Simulation summary

| compound | space group | case | method | remark | result |
|---|---|---|---|---|---|
| Ru(0001)-(2×2) with 0.25 ML of O in hcp sites | - | C atom (bonded to O and 2 C; one of 2 alike) of intact adsorbed 2,2,6,6-tetramethyl-3,5-heptanedione (enol), coverage 0.57 per nm² | r2SCAN ΔSCF on r2SCAN+rVV10 geometries | not checked against measurements | core-level C 1s binding-energy shift (relative to C bonded to O and 2 C in gaseous Hthd, a mean over 2 such atoms, after adding the adsorbate-free surface's work function) -1.39 eV; initial-state part of the C 1s shift (relative to C bonded to O and 2 C in gaseous Hthd, a mean over 2 such atoms, after adding the adsorbate-free surface's work function) 1.61 eV; final-state (screening) part of the C 1s shift (relative to C bonded to O and 2 C in gaseous Hthd, a mean over 2 such atoms, after adding the adsorbate-free surface's work function) -3.00 eV |
| amorphous In-Ga-Zn oxide (In:Ga:Zn = 1:1:4) | - | O atom (bonded to 1 In, 1 Ga and 2 Zn; 2.93 Å from the defect) at interstitial H (charge +1; as a hydroxyl; nearest metals Zn at 2.3 Å, Ga at 2.4 Å, Zn at 2.5 Å, Ga at 2.6 Å and Zn at 3.1 Å) | r²SCAN | such values missed their lab check; a learned potential made the glass; includes a lasting rearrangement of the glass | quadrupole coupling C_Q of ¹⁷O 1.91 MHz; field-gradient asymmetry η 0.35 |
| amorphous Ga-Zn oxide (Ga:Zn = 2:1) | - | O atom (bonded to 1 Ga and 3 Zn; 3.66 Å from the defect) at interstitial H (charge -1; as H on metal; nearest metals Ga at 1.6 Å, Ga at 2.7 Å, Zn at 2.8 Å, Zn at 3.0 Å and Ga at 3.0 Å) | LAK on r2SCAN geometries | such values missed their lab check; a learned potential made the glass; usually not the lowest form at this charge; includes a lasting rearrangement of the glass | quadrupole coupling C_Q of ¹⁷O -2.17 MHz |
| aqueous-phase hydrolysis of the Si-N linkage by water in the SiF₃-N(CH₃)SiH₃ cluster representing SiCN | - | 3 further explicit waters, in pure water, associative path | ωB97M-V/C-PCM//B3LYP-D4 | this method missed its lab check; the change with temperature is unreliable; ωB97M-V's Si-N barriers are far below those from measured etch rates | log10 of the Eyring rate per bond in s⁻¹ (80 °C, in pure water) 2.6; log10 of the Eyring rate per bond in s⁻¹ (160 °C, in pure water) 2.9 |
| intermediate of the gas-phase protolysis ScCp3 + N2H4 → Sc(NH2NH)Cp2 + CpH | - | singlet, whose only reacting bonds are the old H-N and the new Sc-N | r2SCAN-D4//ωB97X-D3(BJ) | not checked against measurements | enthalpy at 298 K relative to the separated reactants -37.8 kJ/mol |
| TiSi₂ | Cmcm, orthorhombic | silver substitutional on silicon, the lowest of the inequivalent sites, rich limits set by the pure elements or spontaneous vacancies, ignoring other compounds | PBEsol on r2SCAN geometries | not checked against measurements | solution energy (Ti-rich, Ag from bulk Ag) -0.11 eV; solution energy (Si-rich, Ag from bulk Ag) 0.90 eV |
| GaP (F-43m) with S on 6.25% of the P sites (1.5×10²¹ cm⁻³) | - | periodic array of neutral dopants, at the undoped r2SCAN lattice, no spin-orbit coupling | HSE06 on r2SCAN geometries | not checked against measurements | band velocity relative to the undoped band's (corrected for the array's band folding, at the Fermi surface) 0.99; spectral weight kept by the unfolded band (at the Fermi surface) 86 %; share of the band on S (at the Fermi surface) 5.2 %; share of the band on the replaced atom before doping (at the Fermi surface) 2.4 % |
| Ni₃Si | Pm3̄m, cubic | titanium substitutional on nickel | r²SCAN | not checked against measurements | solution energy (against bulk Ti and bulk Ni) -0.10 eV |